Calculated properties

DFT-r2SCAN predicts that FePd7(101) surface in I4/mmm, No. 139 (terminated by a half layer of Fe over Pd) has a magnetic moment within the atomic spheres of the uppermost Fe atoms of 3.54 μ_B and a magnetic moment within the atomic spheres of the uppermost Pd atoms of 0.28 μ_B. DFT-HSE06 predicts that ordered Mg0.75Hg0.25Te(100) surface in P-43m, No. 215 (terminated by a half layer of Mg over 2 Te, from the bulk band edges) has an electron affinity (EA) of 4.75 eV. DFT-HSE06 gives a random alloy of SrW0.75Mo0.25O4 in I41/a a calculated bandgap energy of 5.48 eV. r²SCAN+rVV10 predicts that ordered Ga0.2Al0.8Sb(110) surface in Imm2, No. 44 (terminated by a half layer of Ga over Sb, from the bulk band edges) has an ionisation energy of 4.89 eV. DFT-r2SCAN gives a neutral Ta vacancy in TaPd9In2 in P4/mmm (Ta-rich) a defect formation energy of 3.73 eV. DFT-r2SCAN predicts that Ba2Rh2In3(001) surface in C2/m, No. 12 (terminated by a half layer of In over Rh) has an E_surf of 0.77 J m-2. DFT-HSE06 gives a random alloy of MoS1.872O0.128 in R3m an Ec(k ≈ (0.18, 0.18, 0)) − E_VBM of 1.57 eV. r²SCAN with HSE06 band edges predicts that the point defect N_O in BaGe2O5 in Cmce, No. 64 (8f position, fractional coordinates 0, 0.17, 0.4, synthesis conditions most favouring the defect) has a formation energy for EF in the middle of the band gap of 2.80 eV. DFT-HSE06 gives the (001) surface of InCrO4F in C2/m (ending in O over Cr, from the bulk band edges) an electron affinity (EA) of 5.94 eV. DFT-r2SCAN predicts that P2Te2O9(010) surface in Cc, No. 9 (terminated by O over Te, from the bulk band edges) has an ionisation energy of 8.38 eV. r²SCAN with HSE06 band edges predicts that the point defect F_S in NdEr3S6 in P21/m, No. 11 (Wyckoff position 2e (0.48, 0.25, 0.11), at the chemical potential limit most favorable to the defect) (remark: further charges may be stable) has an E_f(q = +1, EF = E_VBM) of -1.27 eV and an E_f(q = 0, EF = E_VBM) of 0.49 eV. r²SCAN+rVV10 gives SrCa2P2(10-11) surface in P-3m1, No. 164 (terminated by Ca over P) an isotropic surface stress f (tensile positive) of 1.0 N/m. DFT-HSE06 gives Pd(O2)F2 in P-1, No. 2 a calculated monolayer band gap of 2.38 eV. Experiment gives Ca(BH4)2 (phase not stated) a density of 1.069 g/cm³. DFT-r2SCAN gives alpha-Ca(BH4)2 in Fddd, No. 70 a hull distance of 0.0 meV per atom, an E_coh of 3.42 eV/atom and a crystallographic density Dx of 1.11 g cm⁻³. DFT-HSE06 gives a vanadium dopant on a Ti site in TiGe2O6 in C2/c, No. 15 a transition level ε(0/+) measured from the VBM of 2.18 eV, a transition level ε(0/+) measured down from the CBM of 2.94 eV, a transition level ε(-/0) measured from the VBM of 3.26 eV and a transition level ε(-/0) measured down from the CBM of 1.87 eV. r²SCAN+rVV10 gives Mn2TiSe6 in C2/m an E_exf per unit area of 19.3 meV/Å^2, a per-atom exfoliation energy of 69 meV per atom, an exfoliation energy from a more stable stacking of 20.5 meV/Å^2, a monolayer ionization energy of 5.16 eV and a χ (monolayer) of 5.10 eV.